Calculated properties

| crystal | space group | method | calculated minimum direct band gap [eV] |
|---|---|---|---|
| Al2N6W3 | Cmcm | hybrid DFT (HSE06) | 2.01 |